According to r2SCAN+rVV10, tunisite (NaCa2Al4(CO3)4(OH)8Cl) has a magnitude of the Ca quadrupole coupling constant of 5.18 MHz, a position of the highest-frequency peak in the calcium NQR spectrum of 0.996 MHz, an EFG Vzz (Al) of 1.72 ×10²¹ V/m², an EFG asymmetry parameter η at the Al site of 0.28, a magnitude of the Al quadrupole coupling constant of 6.10 MHz and a position of the highest-frequency peak in the aluminum NQR spectrum of 1.80 MHz.

At the r2SCAN+U level, Ti6O11 (P-1) shows a calculated direct band gap of 0.43 eV.